Within r2SCAN ΔSCF on r2SCAN+rVV10 geometries, a surface Ge atom (bonded to 3 Ge, and to Hf of the adsorbate; 0.3 Å above the adsorbate-free surface's top heavy atom) beside the adsorbed product of the step Ge-H* + Hf(NMe2)4 → Ge-Hf(NMe2)3* + HNMe2 on H-terminated Ge(111) (one H per top-layer Ge atom) (0.80 nm⁻² coverage) (remark: its lab check passed, but had no case like this; a 3p hole stands in for the 3d one; the product may have lower forms) is found to have a BE(Ge 3d5/2) relative to E_vac of the surface prior to adsorption (single-line experimental calibration) of 33.42 eV, an E_B(Ge 3d5/2) − E_B(substrate Ge 3d5/2) of -0.34 eV, an initial-state Ge 3d5/2 chemical shift referenced to the substrate signal of -0.38 eV and a final-state term of ΔE_B(Ge 3d5/2) relative to the substrate peak of 0.04 eV.